First-principles data

Na₈SnGeO₆ [P1, #1] was studied in PBE (remark: doubtful: it includes the strain energy of another functional's geometry), where its ΔE_mix vs. P1 Na₄SnO₃ and P1 Na₄GeO₃ equals 1.536 meV/atom.